First-principles data

crystal, space group, case, functional, remark, defect formation energy [eV]
Be2Li, Fd-3m, "neutral vacancy on the Be sublattice (V_Be), 48-atom cell, Be-rich growth conditions", PW91, -, 1.41
WMoS3Se, P3m1, "neutral vacancy on the S sublattice (V_S) (site 2 of 3), vs. pure elements, 24 atoms/cell", r2SCAN+rVV10, doubtful: it includes the strain energy of another functional's geometry, 3.30
matlockite-type BaFI, P4/nmm, "neutral vacancy on the F sublattice (V_F), vs. pure elements, 24 atoms/cell", DFT-PBEsol, -, 6.10
Ge3N4, I-43d, "neutral F at an interstitial site (F_i), 28-atom cell, N-rich growth conditions", WC, doubtful: it includes the strain energy of another functional's geometry, 1.17
ScNbC2, R-3m, "neutral vacancy on the Nb sublattice (V_Nb), -0.5% equibiaxial strain in (0001) ∥ cubic {111}, supercell size: 28 atoms, pure elemental reservoirs", DFT (r2SCAN), -, 9.63
TiSiO4, F-43m, "neutral O vacancy, 24-atom cell, from the pure elements", DFT (r2SCAN), doubtful: it includes the strain energy of another functional's geometry, 6.10
Ga3B4As7, Cm, "neutral vacancy on the As sublattice (V_As) (site 5 of 7), vs. pure elements, 42 atoms/cell", DFT-PBEsol, -, 1.18
InGaAs2, P1, "neutral In-on-Ga antisite (site 1 of 3), 24-atom cell, from the pure elements", MACE-MPA-0 (machine-learned potential), -, 0.22
In3AlPAs3, P3m1, "neutral vacancy on the In sublattice (V_In) (site 1 of 3), vs. pure elements, 32 atoms/cell", LAK, doubtful: it includes the strain energy of another functional's geometry, 3.32
Sc3Al2N5, C2/m, "neutral Al-on-Sc antisite (site 1 of 2), 30-atom cell, from the pure elements", SevenNet-l3i5 (machine-learned potential), -, 1.64
In3Al2P5, Imm2, "neutral Al vacancy, 30-atom cell, from the pure elements", SevenNet-0+D3(BJ) (machine-learned potential), -, 3.46
MgVCrO4, Imma, "neutral vacancy on the Mg sublattice (v_Mg), vs. pure elements, 28 atoms/cell", DFT-PBEsol, -, 3.54
Rb2SnO2, P212121, "neutral vacancy on the O sublattice (V_O) (4-fold site), vs. pure elements, 40 atoms/cell", MACE-MPA-0 (machine-learned potential), -, 3.98
Mg3H4O5, P-3m1, "neutral O vacancy (site 2 of 3), 48-atom cell, from the pure elements", PBE+D3(BJ), -, 4.02
Sn4GeSeTe4, Cm, "neutral native Ge interstitial (Ge_i), vs. pure elements, 30 atoms/cell", RPBE, doubtful: it includes the strain energy of another functional's geometry, 2.63
Mg2Si, Fm-3m, "neutral O interstitial, 24-atom cell, Si-rich", SCAN, -, -3.43